We ran r2SCAN meta-GGA on FeAl31O48 [P1] (remark: the magnetic order is undecided) and found that its net moment is 0.06 μB/atom. We ran r2SCAN meta-GGA on Cu1 O4 Tc1 [P3121] and found that its density is 3.79 g/cm³ and its cohesive energy is 4.85 eV/atom. When Al17 Co21 Pd1 Te2 [R3m] is calculated with r2SCAN meta-GGA, the density is 6.86 g/cm³, the energy above competing phases is 53 meV/atom, the cohesive energy is 4.54 eV/atom and the states at Fermi level is 0.35 per eV per atom. We ran r2SCAN meta-GGA on Ba1 S2 Se1 Si1 [Pnma] and found that its net moment is 0.00 μB/atom. We ran r2SCAN meta-GGA on the (221) Ca3 Pt2 surface [P4/mbm] and found that its surface energy is 0.87 J/m2. We ran r2SCAN meta-GGA on F7 Hf1 Y1 [P21] and found that its shear modulus is 33 GPa and its Young's modulus is 82 GPa. When Mo3 Rb2 Sb3 Se3 Tc3 [Pm] (NSP calculation) is calculated with r2SCAN+rVV10, the volume is 25.4 Å³/atom. When BeWH4CO4 [P63mc] is calculated with HSE06 hybrid DFT, the calculated band gap is 6.33 eV. We ran the study of a defect (r2SCAN+rVV10, against HSE06's band edges) on Hg vacancy in Hg3IrBr9 [P-3] and found that its defect's formation energy in mid-gap, under the growth that favours it is 0.93 eV. We ran r2SCAN meta-GGA on O20 Ta7 V3 [Cmmm] and found that its density is 8.35 g/cm³, its energy above competing phases is 14 meV/atom and its cohesive energy is 7.17 eV/atom. When O7 Sr2 Ta2 [Cmc21] is calculated with r2SCAN meta-GGA, the bulk modulus is 125 GPa. When Fe3 Ni1 O6 [P1] is calculated with r2SCAN+U, the volume is 9.9 Å³/atom. We ran HSE06 hybrid DFT on Ag1 Al1 Ga1 Li1 S5 Zn1 [P21] and found that its calculated band gap is 3.38 eV. We ran r2SCAN meta-GGA on Co3 Ga1 Y2 [P63/mmc] and found that its bulk modulus is 101 GPa. When Ir2 Mg1 O6 [P42/mnm] is calculated with r2SCAN meta-GGA, the energy of formation is -1.35 eV/atom. We ran r2SCAN+rVV10 on Ba2Pa2O7 [Fd-3m] and found that its density is 7.30 g/cm³, its energy above competing phases is 48 meV/atom and its cohesive energy is 7.15 eV/atom.